Calculated properties

Compound  Symmetry  Method  Remark  Mixing enthalpy with respect to R3m HgZn4STe4 and R3m CdZn4STe4 [meV atom⁻¹]
Zn8HgCdS2Te8  Cm  LDA  doubtful: it includes the strain energy of another functional's geometry  0.011